Sc₂RuCu [P4/mmm]
functional: DFT (r2SCAN)
real part of the dielectric constant at a wavelength of 633 nm: 0.09
imaginary part of the relative permittivity at 633 nm: 15

Sr₈Ga₃N₈ [C2/m]
functional: DFT (r2SCAN)
n(Ga 4s) per atom summed over filled states: 0.9
occupied Ga 4s band center relative to the Fermi level: -7.98 eV
n(Ga 4p) per atom summed over filled states: 1.3
occupied Ga 4p band center relative to the Fermi level: -3.61 eV
n(N 2p) per atom summed over filled states: 4.5
occupied N 2p band center relative to the Fermi level: -2.80 eV

CaMgTe₂ [Pmmn]
functional: r2SCAN+rVV10 shifted to the HSE06 gap
calculated blueshift of the absorption onset from the bandgap: 0.98 eV
direct absorption edge (α = 10 μm⁻¹): 3.55 eV
α_direct at λ = 589 nm: 0.00 per μm
ideal solar cell efficiency for a 0.5 μm thick absorber with direct absorption only: 2.1 %

Tl₃BiSn₂Te₆ [C2/m]
functional: r2SCAN+rVV10
dNN(Sn–Te): 3.06 Å
dNN(Bi–Te): 3.13 Å
dNN(Tl–Te): 3.31 Å